SCAN0 gives SnGe$_3$Te$_4$ [Pmmm, no. 47] a calculated energy band gap of 0.48 eV.
DFT-PBEsol predicts that In2Si2O7 [P21/m] has an electron effective mass m* of 0.32 m_0.